Computed values

[BEEF-vdW] Mg5Pd4Sn (P4/mmm), (110) surface, 4.4 Å film (remark: doubtful: it includes the strain energy of another functional's geometry): specific surface energy = 0.9 J/m²
[rev-vdW-DF2] IrNiSi4 (No. 166), (11-20) facet, 3.9 Å film: N(E) within ~0.2 eV of EF = 0.447 states/eV per atom
[PET-OMat-S (machine-learned potential)] chalcopyrite ZnSiP2 (I-42d), Sb substituting for Zn, 1 in 10: substitution energy = 3.0 eV
[GGA-PBEsol] V2Cr2GaSe8 (No. 44), (110) facet, 15.1 Å film: specific surface energy = 0.4 J/m²
[optPBE-vdW] W3Si5C8 (No. 6), neutral C vacancy (V_C) (site 8 of 8), 64-atom cell (remark: doubtful: the result may owe much to the strain of another method's geometry): N(E) within ~0.4 eV of EF = 0.354 states/eV per atom
[r²SCAN] MgHfPtPd (F-43m), neutral Pt-on-Mg antisite, 32-atom cell: mean outward displacement of first-shell atoms from the defect site = 0.094 angstrom, largest host-atom relaxation distance = 0.116 angstrom
[GGA-PBEsol] Zr5S8 (No. 166), neutral S vacancy (V_S) (4-fold site), 26-atom cell: N(E) within ~0.4 eV of EF = 0.414 states/eV per atom
[r²SCAN] Mo3GaB3 (No. 44): cell volume per atom = 11 A^3/atom
[LDA] NbRh3 (No. 221), Sn substitutional on Nb (Sn_Nb), 25% Sn: N(E) within ~0.4 eV of EF = 0.686 states/eV per atom
[WC] Cu2HfS2Se (No. 12), (100) facet, 9.2 Å film: IP = 4.8 eV
[HSE] Cd3AsI3 (No. 6), Zn substitutional on Cd (Zn_Cd) (site 3 of 3), 1 in 12: calculated largest Eg near the Fermi energy = 1.878 eV, calculated ε(lowest unoccupied) − ε(highest occupied) = 1.878 eV
[GAM] TiSnS3Se, 2D sheet: calculated largest Eg near the Fermi energy = 0.576 eV, calculated ε(lowest unoccupied) − ε(highest occupied) = 0.576 eV
[HSEsol] Ti2NbCN2 (I4/mmm): N(E) within ~0.4 eV of EF = 0.296 states/eV per atom
[vdW-DF-cx] Pb7Ga2 (No. 162): N(E) within ~0.4 eV of EF = 0.482 states/eV per atom
[r²SCAN] V2Te3 (No. 167): a = 6.883 angstrom, cell length c = 18.08 angstrom
[LDA] silver tetrabromomercurate (No. 121), (101) facet, 5.4 Å film: electron affinity (EA) = 4.6 eV